Simulation summary

Calculations on scission of surface-bound CH3CH into surface-bound CH3 and CH on Cu(111) with RPBE//rev-vdW-DF2 (remark: not checked against measurements) yield a reaction energy with each species adsorbed separately of 0.93 eV.